Simulation summary

Calculations on the vacancy-Al pair (V_N–Al_B) in h-BN (P6₃/mmc) (at the measured lattice, charge 0, spin 1/2, about C2 symmetry, nucleus: B with 2 N at 1.43 Å, with the most spin, mean of 2 alike) with PBEsol on HSE06 geometries yield a ¹¹B isotropic HFCC of 217 MHz, a b(¹¹B) (A∥ = a + 2b) of 18.5 MHz, a ¹¹B quadrupolar coupling constant C_Q of 3.42 MHz and a Voronoi spin population of the atom of 0.313 electrons.